Computed values

bond-breaking step that turns adsorbed CH3 into adsorbed CH2 plus hydrogen adatom on Al/Ni-terminated NiAl(110) | harmonic transition-state theory on RPBE//rev-vdW-DF2 | log10 of the forward rate constant in s⁻¹ at 200 °C 4.2 | log10 of the forward rate constant in s⁻¹ at 300 °C 5.8 | log10 of the forward rate constant in s⁻¹ at 400 °C 6.9 | log10 k_b (s⁻¹ per site, unit coverages) at 300 °C 9.3
bond-breaking step that turns adsorbed Ti(NH)F2 into adsorbed Ti(NH)F plus fluorine adatom on N/Ti-terminated TiN(100) | harmonic transition-state theory on r2SCAN+rVV10//rev-vdW-DF2 (remark: the same calculation in rev-vdW-DF2 missed its lab check on barriers) | log10 of the forward rate constant in s⁻¹ at 200 °C -7.0 | log10 of the forward rate constant in s⁻¹ at 300 °C -3.6 | log10 of the forward rate constant in s⁻¹ at 400 °C -1.2 | log10 k_b (s⁻¹ per site, unit coverages) at 300 °C 3.3
surface decomposition of CH3O* to HCHO* + H* on the Al termination of Al3Ta(110) | harmonic transition-state theory on RPBE//rev-vdW-DF2 | log10 of the forward rate constant in s⁻¹ at 200 °C -9.1 | log10 of the forward rate constant in s⁻¹ at 300 °C -5.4 | log10 of the forward rate constant in s⁻¹ at 400 °C -2.9 | log10 k_b (s⁻¹ per site, unit coverages) at 300 °C 7.1
dissociation of adsorbed HF into F* and H* on Mo(110) at a F precoverage of 10.7 nm⁻², slab cell with a surface area of 1.12 nm² | harmonic transition-state theory on RPBE//rev-vdW-DF2 (remark: an adsorbed state may be short-lived; the layer has a lower arrangement that the search missed; the layer rearranges into a higher form than its reference, and a lower one may exist) | log10 of the forward rate constant in s⁻¹ at 200 °C 9.5 | log10 of the forward rate constant in s⁻¹ at 300 °C 10.2 | log10 of the forward rate constant in s⁻¹ at 400 °C 10.7
the reaction SiBr2* → SiBr* + Br* on Si-terminated C49-TiSi2(021) (axes a < c < b) | harmonic transition-state theory on r2SCAN+rVV10//rev-vdW-DF2 (remark: the same calculation in rev-vdW-DF2 missed its lab check on barriers; the surface itself rearranges) | log10 of the forward rate constant in s⁻¹ at 200 °C 8.7 | log10 of the forward rate constant in s⁻¹ at 300 °C 9.4 | log10 of the forward rate constant in s⁻¹ at 400 °C 9.9 | log10 k_b (s⁻¹ per site, unit coverages) at 300 °C 2.0 | reactive sticking coefficient at 300 °C (log10) 0.0
CH3C(O)CC(CH)O(ads) → CH2C(O)CC(CH)O(ads) + H(ads) on the Ir(211) surface | harmonic transition-state theory on rev-vdW-DF2 (remark: this method missed its lab check on barriers) | log10 of the forward rate constant in s⁻¹ at 200 °C 6.0 | log10 of the forward rate constant in s⁻¹ at 300 °C 7.1 | log10 of the forward rate constant in s⁻¹ at 400 °C 7.8 | log10 k_b (s⁻¹ per site, unit coverages) at 300 °C 2.9
reaction Ta(Cp)* → Ta(cyclo[CCHCHCHCH])* + H* on N-terminated ε-TaN(10-11) | harmonic transition-state theory on optB88-vdW//rev-vdW-DF2 (remark: the same calculation in rev-vdW-DF2 missed its lab check on barriers) | log10 of the forward rate constant in s⁻¹ at 200 °C 6.4 | log10 of the forward rate constant in s⁻¹ at 300 °C 7.5 | log10 of the forward rate constant in s⁻¹ at 400 °C 8.3 | log10 k_b (s⁻¹ per site, unit coverages) at 300 °C 4.1
dissociation of adsorbed SiI2OH into adsorbed SiIOH and adsorbed I on the Ru/Si-terminated (110) surface of CsCl-type RuSi | harmonic transition-state theory on rev-vdW-DF2 (remark: this method missed its lab check on barriers) | log10 of the forward rate constant in s⁻¹ at 200 °C 10.7 | log10 of the forward rate constant in s⁻¹ at 300 °C 11.0 | log10 of the forward rate constant in s⁻¹ at 400 °C 11.2 | log10 k_b (s⁻¹ per site, unit coverages) at 300 °C 11.5
elementary step SiH2OC(CF3)(CHC(CF3)(O))* → SiHOC(CF3)(CHC(CF3)(O))* + H* over the Cu(111) slab | harmonic transition-state theory on r2SCAN+rVV10//rev-vdW-DF2 (remark: the same calculation in rev-vdW-DF2 missed its lab check on barriers) | log10 of the forward rate constant in s⁻¹ at 200 °C 11.7 | log10 of the forward rate constant in s⁻¹ at 300 °C 11.8 | log10 of the forward rate constant in s⁻¹ at 400 °C 11.9 | log10 k_b (s⁻¹ per site, unit coverages) at 300 °C 10.5
reaction NH* → H* + N* on Si-terminated TiSi(210) (axes b < c < a) | harmonic transition-state theory on optB88-vdW//rev-vdW-DF2 (remark: the same calculation in rev-vdW-DF2 missed its lab check on barriers) | log10 of the forward rate constant in s⁻¹ at 200 °C -1.6 | log10 of the forward rate constant in s⁻¹ at 300 °C 1.0 | log10 of the forward rate constant in s⁻¹ at 400 °C 2.9 | log10 k_b (s⁻¹ per site, unit coverages) at 300 °C 3.0
the reaction Rh(cyclo[CH2CHCHCHCHCH])(EtCp)* → Rh(EtCp)* + cyclo[CH2CHCHCHCHCH]* on Rh(211) | harmonic transition-state theory on RPBE//rev-vdW-DF2 (remark: a bond is so stretched that an adsorbate may be little more than its pieces) | log10 of the forward rate constant in s⁻¹ at 200 °C 10.7 | log10 of the forward rate constant in s⁻¹ at 300 °C 11.1 | log10 of the forward rate constant in s⁻¹ at 400 °C 11.4
(CH3)3CN(ads) → CH3C(CH3)CH3(ads) + N(ads) on Si-terminated tetragonal WSi2(112) | harmonic transition-state theory on RPBE//rev-vdW-DF2 (remark: the saddle is mainly another motion than the bond's breaking) | log10 of the forward rate constant in s⁻¹ at 200 °C 4.2 | log10 of the forward rate constant in s⁻¹ at 300 °C 6.0 | log10 of the forward rate constant in s⁻¹ at 400 °C 7.3 | log10 k_b (s⁻¹ per site, unit coverages) at 300 °C -2.6
CCO(ads) → C2(ads) + O(ads) on the Ru(10-15) surface | harmonic transition-state theory on r2SCAN+rVV10//rev-vdW-DF2 (remark: the same calculation in rev-vdW-DF2 missed its lab check on barriers) | log10 of the forward rate constant in s⁻¹ at 200 °C 0.5 | log10 of the forward rate constant in s⁻¹ at 300 °C 2.7 | log10 of the forward rate constant in s⁻¹ at 400 °C 4.3 | log10 k_b (s⁻¹ per site, unit coverages) at 300 °C -6.9
HCO(ads) → CO(ads) + H(ads) on Si-terminated tetragonal MoSi2(112) | harmonic transition-state theory on RPBE//rev-vdW-DF2 | log10 of the forward rate constant in s⁻¹ at 200 °C 6.7 | log10 of the forward rate constant in s⁻¹ at 300 °C 8.1 | log10 of the forward rate constant in s⁻¹ at 400 °C 9.1 | log10 k_b (s⁻¹ per site, unit coverages) at 300 °C 6.1
CH3N(C)CH2C(CH2)O(ads) → CH3N(C)CH2C(CH)O(ads) + H(ads) on the Ni(111) surface | harmonic transition-state theory on RPBE//rev-vdW-DF2 | log10 of the forward rate constant in s⁻¹ at 200 °C 6.8 | log10 of the forward rate constant in s⁻¹ at 300 °C 7.9 | log10 of the forward rate constant in s⁻¹ at 400 °C 8.7 | log10 k_b (s⁻¹ per site, unit coverages) at 300 °C 8.3
bond-breaking step that turns adsorbed CH2OH into adsorbed CHOH plus hydrogen adatom on Al/Rh-terminated RhAl(110) | harmonic transition-state theory on optB88-vdW//rev-vdW-DF2 (remark: the same calculation in rev-vdW-DF2 missed its lab check on barriers) | log10 of the forward rate constant in s⁻¹ at 200 °C 5.8 | log10 of the forward rate constant in s⁻¹ at 300 °C 7.0 | log10 of the forward rate constant in s⁻¹ at 400 °C 7.9 | log10 k_b (s⁻¹ per site, unit coverages) at 300 °C 7.7